Computed values

Calculations on W5N6 (P63/mcm) with DFT-r2SCAN yield a net magnetization of 0.00 μ_B/atom.

With r2SCAN+rVV10, we obtain for Sc<sub>2</sub>Rh<sub>3</sub>Au<sub>3</sub> (P4mm) a net magnetization of 0.00 μ_B/atom.

With vdW-DF-cx, we obtain for Sb4(CO4)(PO4)3 (Cm) a net magnetization of 0.00 μ_B/atom.

With DFT-r2SCAN, we obtain for HgAl2Se4 (Fd-3m) a net magnetization of 0.00 μ_B/atom.

Calculations on Y2TiSnO7 (Imma) with r2SCANh yield a net magnetization of 0.00 μ_B/atom.

Calculations on CaNi3Al2 (P6/mmm) with DFT-r2SCAN yield a net magnetization of 0.00 μ_B/atom.

Calculations on Ag<sub>2</sub>CdSiS<sub>4</sub> (I-42m) with DFT-r2SCAN yield a net magnetization of 0.00 μ_B/atom.

With r2SCANh, we obtain for Ag<sub>16</sub>Al<sub>15</sub>BSe<sub>8</sub>S<sub>24</sub> (P1) a net magnetization of 0.00 μ_B/atom.

With DFT-r2SCAN, we obtain for SrCa<sub>3</sub>Mg<sub>4</sub>Si<sub>8</sub>O<sub>24</sub> (P2) a net magnetization of 0.00 μ_B/atom.

With DFT-HSE06, we obtain for CaMnTeO<sub>6</sub> (P312) a net magnetization of 0.00 μ_B/atom.

Calculations on Fe<sub>2</sub>B<sub>2</sub>O<sub>5</sub> (P-1) with DFT-HSE06 yield a net magnetization of 0.00 μ_B/atom.

With DFT-r2SCAN, we obtain for Zn<sub>18</sub>TaW<sub>17</sub>N<sub>36</sub> (P-6m2) a net magnetization of 0.00 μ_B/atom.

With DFT-r2SCAN, we obtain for CuPt<sub>7</sub>N<sub>16</sub> (R-3) a net magnetization of 0.04 μ_B/atom.

With DFT-r2SCAN, we obtain for Ta<sub>11</sub>WSi<sub>24</sub> (C2) a net magnetization of 0.00 μ_B/atom.

Calculations on Ti<sub>3</sub>SiC (Cmcm) with DFT-r2SCAN yield a net magnetization of 0.00 μ_B/atom.

With r2SCAN+rVV10, we obtain for CaCd<sub>2</sub>Sb<sub>2</sub> (P-3m1) a net magnetization of 0.00 μ_B/atom.

Calculations on CoSc<sub>3</sub>O<sub>7</sub> (Amm2) with DFT-r2SCAN yield a net magnetization of 0.18 μ_B/atom.

Calculations on Y<sub>11</sub>AuF<sub>36</sub> (P1) with DFT-r2SCAN yield a net magnetization of 0.00 μ_B/atom.

With r2SCAN+rVV10, we obtain for Th3P4-type Th<sub>3</sub>Sb<sub>4</sub> a net magnetization of 0.00 μ_B/atom.

Calculations on HfZrCo4B4 (P4/mmm) with DFT-r2SCAN yield a net magnetization of 0.00 μ_B/atom.

With r2SCAN+rVV10, we obtain for MgHgCd<sub>2</sub>Te<sub>4</sub> (I-4) a net magnetization of 0.00 μ_B/atom.

Calculations on Sr<sub>2</sub>AgGe<sub>3</sub> (Fmmm) with DFT-r2SCAN yield a net magnetization of 0.00 μ_B/atom.

With DFT-r2SCAN, we obtain for Y2AsS (Pnma) a net magnetization of 0.00 μ_B/atom.

With DFT-HSE06, we obtain for Ba3La4O9 (R3) a net magnetization of 0.00 μ_B/atom.

Calculations on Sr<sub>7</sub>Pa<sub>4</sub>ZrF<sub>44</sub> (P1) with DFT-r2SCAN (remark: the magnetic order is undecided) yield a net magnetization of 0.04 μ_B/atom.

With DFT-r2SCAN, we obtain for Er4P3I (P63/mmc) (remark: 4f moments left out) a net magnetization of 0.00 μ_B/atom.

With DFT-r2SCAN, we obtain for Y<sub>31</sub>TcAg<sub>32</sub> (Im-3m) a net magnetization of 0.00 μ_B/atom.

Calculations on Ag<sub>2</sub>Ga<sub>2</sub>TeSe<sub>3</sub> (C2) with r2SCAN+rVV10 yield a net magnetization of 0.00 μ_B/atom.

Calculations on YZr (Pbcm) with DFT-r2SCAN yield a net magnetization of 0.10 μ_B/atom.

With DFT-r2SCAN, we obtain for Fe<sub>4</sub>CoGa<sub>2</sub> (R-3m) a net magnetization of 1.63 μ_B/atom.

With DFT-r2SCAN, we obtain for Ti<sub>6</sub>ON<sub>2</sub> (Pnnm) a net magnetization of 0.00 μ_B/atom.

Calculations on cubic BiK₂RbSe₃ (P2₁3, No. 198) with r2SCAN+rVV10 yield a net magnetization of 0.00 μ_B/atom.